Calculated properties

At the r²SCAN level, the (100) face of Lu$_{2}$CoGa$_{8}$ intermetallic (P4/mmm, no. 123) (no spin) shows a surface energy γ of 1.16 J/m^2.